DFT results

Crystal & Space group & Case & Functional & Remark & Result \\
\hline
BN & F-43m & Li migration by the interstitial mechanism, path: the lowest for long-range travel, charge +1 & DFT (PBEsol) & not checked against measurements & E_mig 1.75 eV; activation volume for migration (positive when the barrier increases with pressure) 1.1 Å³; ∂Em/∂ε_biax in the (001) plane, tensile strain positive -39 meV/%; minimum strain derivative of the migration barrier over orientations, uniaxial stress along [110] (tensile strain positive) -73 meV/%; largest (most positive) strain coefficient of the migration energy among orientations, under uniaxial tension along [110] 33 meV/% \\
LiAl & Fd-3m & Li_Al–V_Al defect complex & RPBE & the same calculation in r2SCAN missed its lab check on diffusion in compounds; its lowest form is Li vacancy plus 2 × Li on Al's site & E_mig 1.11 eV; Em relative to the lowest metastable minimum on the path 0.97 eV; Esp − E_unrec, saddle point minus unreconstructed defect 0.80 eV \\
OsAl & Pm-3m & osmium–aluminum divacancy & DFT (PBEsol) & the same calculation in r2SCAN missed its lab check on diffusion in compounds; its lowest form is 2 × Os vacancy plus Os on Al's site; a lower path may exist & E_mig 2.74 eV; Q (formation plus migration), stoichiometric crystal at 300 °C 6.01 eV; Em relative to the lowest metastable minimum on the path 2.36 eV; Esp − E_unrec, saddle point minus unreconstructed defect 1.29 eV \\
NbC & Fm-3m & Cu diffusing interstitially & DFT (r2SCAN) & not checked against measurements & migration energy for three-dimensional diffusion 2.34 eV; dissolution energy of Cu at the rate-limiting saddle point (reference: bulk copper) 7.71 eV \\
Ti5Si3 & P63/mcm & Ni diffusing interstitially & PBEsol on r²SCAN geometries & not checked against measurements & migration energy along [001] 0.32 eV; migration energy for three-dimensional diffusion 2.44 eV; dissolution energy of Ni at the rate-limiting saddle point (reference: bulk nickel) 0.67 eV \\
diffusion of the Mo vacancy along the (103)[010] symmetric tilt grain boundary in C11b MoSi2 & - & - & DFT (PBEsol) & not checked against measurements & migration barrier along [010] 4.17 eV; migration barrier along [-301] 6.98 eV; minimum migration barrier over directions, relative to the bulk value -1.45 eV; migration barrier in the easiest direction minus the bulk's, plus the segregation energy -2.33 eV \\
CuAu-I ordered In0.5Ga0.5As & - & Na diffusing interstitially, an ordered alloy, path: the lowest for long-range travel within one plane, charge +1 & hybrid DFT (HSE06) & not checked against measurements & E_mig 0.81 eV \\
HfZrO4 & Pc & He migration by the interstitial mechanism, an ordered alloy, path: the lowest for long-range travel within one plane, charge 0 & DFT (PBEsol) & not checked against measurements & E_mig 1.29 eV \\
Al3Hf & I4/mmm & aluminum–hafnium divacancy, Al3Ti-type structure & DFT (PBEsol) & the same calculation in r2SCAN missed its lab check on diffusion in compounds & migration barrier in the basal plane 1.31 eV; Ea for diffusion in the a–b plane, formation energy included, stoichiometric material at 300 °C 5.17 eV \\
Cu & Fm-3m & vacancy-mediated migration of Na, Cu-site substitutional–vacancy pair, vacancy also on the Cu site & PBEsol on r²SCAN geometries & not checked against measurements & migration energy for three-dimensional diffusion 0.83 eV; highest transition-state energy among the impurity hops, referenced to the ground-state impurity–vacancy complex 0.10 eV; vacancy–solute binding energy, positive for attraction 0.35 eV \\
A-type La2O3 & - & Sn diffusing interstitially, path: the lowest for long-range travel within one plane, charge +4 & hybrid DFT (HSE06) & not checked against measurements & E_mig 1.51 eV \\
Si adatom on the mixed Hf/Si-terminated Hf2Si(101) surface (CuAl2 structure) & - & ideal bulk truncation, energetically most favorable termination & DFT (r2SCAN) & this method missed its lab check on pure metals' adatoms; may include the magnetism of the slab's underside; this ideal face wouldn't be stable in equilibrium & migration barrier along [-1-11] 2.62 eV; migration barrier across [-1-11] 2.84 eV \\
Ni2Al3 & P-3m1 & interstitial Ni & DFT (PBEsol) & the same calculation in r2SCAN missed its lab check on diffusion in compounds & migration barrier in the basal plane 2.48 eV; Ea for diffusion in the a–b plane, formation energy included, stoichiometric material at 300 °C 3.01 eV \\
diffusion of the Ni self-interstitial along the coincidence interface of NiAl(110) with bcc Ta(110) & - & matched at 2:3 surface cells, rotated by 0°, Ta strained by 0.1% and 0.1% & DFT (PBEsol) & the same calculation in r2SCAN missed its lab check; an idealized interface; a path might leave an antisite behind; may depend on the cell's width & migration barrier along [1-10] 2.13 eV; minimum migration barrier over directions, relative to the bulk value 0.20 eV; migration barrier in the easiest direction minus the bulk's, plus the segregation energy -2.95 eV \\
aluminum vacancy on the aluminum/copper-terminated (001) face of CuAl in the C2/m structure & - & ideally cut slab, termination of lowest surface energy, bulk cell with β = 125° & RPBE & the same calculation in r2SCAN missed its lab check on pure metals' adatoms; its lowest form is Cu vacancy plus Cu on Al's site & migration barrier along [0-10] 0.70 eV; activation energy Q for [0-10] diffusion, formation plus migration, at exact stoichiometry and 300 °C 1.45 eV; E_saddle (along [0-10], relative to the unreconstructed defect) 0.57 eV \\
Rh(311) surface vacancy (fcc) & - & ideal bulk-truncated surface & RPBE & the same calculation in r2SCAN missed its lab check on pure metals' adatoms & migration barrier along [0-11] 1.14 eV; diffusion activation energy (formation + migration) along [0-11] 1.54 eV; migration barrier across [0-11] 1.47 eV; diffusion activation energy EA ⊥ [0-11] (formation plus migration) 1.87 eV \\
the Ti vacancy on Al/Ti-terminated D022 Al3Ti(112) & - & ideal cut & DFT (PBEsol) & the same calculation in r2SCAN missed its lab check on pure metals' adatoms; uses lower magnetic states in which it wasn't relaxed; this ideal face wouldn't be stable in equilibrium & migration barrier along [11-1] 4.24 eV \\
β-Ga2O3 & - & Mg–vacancy pair moving on the Ga sublattice, path: the lowest for long-range travel along one line, charge -4 & DFT (PBEsol) & the pair may not be bound; not checked against measurements & E_mig 1.91 eV \\
ScSi & Cmcm & Si vacancy & DFT (r2SCAN) & this method missed its lab check on diffusion in compounds & Em along c 0.69 eV; activation energy for diffusion along c (formation + migration), stoichiometric crystal at 300 °C 2.81 eV \\
wurtzite ZnO & - & K diffusing interstitially, path: the lowest for long-range travel within one plane, charge +1 & DFT (PBEsol) & not checked against measurements & E_mig 0.43 eV \\
RuSi & Pm-3m & native Ru interstitial (Ru_{i}) & DFT (PBEsol) & the same calculation in r2SCAN missed its lab check on diffusion in compounds; a lower path may exist & E_mig 0.66 eV; Q (formation plus migration), stoichiometric crystal at 300 °C 8.77 eV \\
V2AlC & P63/mmc & vacancy-mediated migration of Si, Al-site substitutional–vacancy pair, vacancy also on the Al site & RPBE on r²SCAN geometries & not checked against measurements; activation energies built on it missed their lab check & in-plane migration barrier, (001) plane 0.80 eV; highest transition-state energy among the impurity hops, referenced to the ground-state impurity–vacancy complex 0.62 eV \\
MgO & Fm-3m & N migration by the interstitial mechanism, path: the lowest for long-range travel, charge +1 & DFT (r2SCAN) & not checked against measurements & E_mig 2.38 eV; activation volume for migration (positive when the barrier increases with pressure) 0.0 Å³ \\
W2C & P-31m & vacancy-mediated migration of Si, W-site substitutional–vacancy pair, vacancy also on the W site & PBEsol on r²SCAN geometries & not checked against measurements; activation energies built on it missed their lab check & migration energy along [001] 2.88 eV; upper bound on the 3D migration barrier 2.97 eV; highest transition-state energy among the impurity hops, referenced to the ground-state impurity–vacancy complex 2.88 eV \\
diffusion of the Sc vacancy in bulk L12 Al3Sc & - & - & DFT (r2SCAN) & not checked against measurements & E_mig 3.87 eV \\
diffusion of the Ti self-interstitial along the (131) twin boundary in C54 TiSi2 & - & a, b, c in order of increasing length & DFT (PBEsol) & not checked against measurements; a path might leave an antisite behind & migration barrier along [10-1] 1.62 eV \\
Ta & Im-3m & vacancy-mediated migration of Co, Ta-site substitutional–vacancy pair, vacancy also on the Ta site & RPBE on r²SCAN geometries & not checked against measurements & migration energy for three-dimensional diffusion 1.44 eV; highest transition-state energy among the impurity hops, referenced to the ground-state impurity–vacancy complex 1.44 eV; vacancy–solute binding energy, positive for attraction 0.38 eV \\
vacancy on the Ru sublattice at the Al-terminated (101) surface of Os2Al3-type Ru2Al3 & - & ideal bulk truncation, energetically most favorable termination & RPBE & the same calculation in r2SCAN missed its lab check on pure metals' adatoms; its lowest form is Al vacancy plus Al on Ru's site; this ideal face wouldn't be stable in equilibrium; uses lower magnetic states in which it wasn't relaxed & migration barrier along [010] 1.45 eV; activation energy Q for [010] diffusion, formation plus migration, at exact stoichiometry and 300 °C 2.44 eV; Em along [010] (from the lowest metastable state on the path) 1.41 eV \\
diffusion of the pair of substitutional O and a vacancy on N sites along the Σ3 (111)[1-10] symmetric tilt grain boundary in rock-salt TiN & - & - & RPBE & not checked against measurements & migration barrier along [1-10] 2.77 eV; migration barrier along [11-2] 2.77 eV; minimum migration barrier over directions, relative to the bulk value -0.24 eV; migration barrier in the easiest direction minus the bulk's, plus the segregation energy -0.40 eV \\
TiC & Fm-3m & Si diffusing interstitially & RPBE on r²SCAN geometries & not checked against measurements & migration energy for three-dimensional diffusion 2.58 eV; dissolution energy of Si at the rate-limiting saddle point (reference: bulk silicon) 7.60 eV \\
V_Al on the Al/Rh-terminated (110) surface of CsCl-type RhAl & - & ideal bulk-truncated surface & DFT (r2SCAN) & this method missed its lab check on pure metals' adatoms & migration barrier along [001] 1.24 eV; activation energy Q for [001] diffusion, formation plus migration, at exact stoichiometry and 300 °C 3.10 eV \\
wurtzite AlN & P63mc & Ga migration by the vacancy mechanism, path: the lowest for long-range travel within one plane, on Al's site, paired with a vacancy of Al, charge -3 & hybrid DFT (HSE06) & not checked against measurements & E_mig 2.21 eV \\